When tetragonal GaCrTeO6 (space group P4_2nm) is calculated with r²SCAN+DMFT at 600 K with no U on the anions, paramagnetic, at long wavelengths, the long-wave refractive index by DMFT is 2.23.